{"compound": "one Se atom on free-standing graphene with a six-atom hole (one ring) whose 6 rim atoms are replaced by O", "method": "RPBE-D3(0) on r2SCAN+rVV10 geometries", "remark": "r2SCAN+rVV10 missed the one such barrier measured; partly strain, at r2SCAN+rVV10's lattice constant", "saddle-point energy for passage through the sheet relative to the isolated atom [eV]": 0.44}